Simulation summary

AlB2 (P6/mmm, hexagonal) was studied in GAM, where its density of states within about 0.4 eV of the Fermi energy equals 0.126 states/eV per atom.
Within SCAN+rVV10, Ge2C (P21, monoclinic) is found to have a density of states within about 0.4 eV of the Fermi energy of 0.103 states/eV per atom.